| compound | theory | shortest distance across [Å] | interface dipole [eV] |
|---|---|---|---|
| Au(110) [Fm-3m]/YScO3(001) [Pnma] | r²SCAN+rVV10 | 2.17 | 0.381 |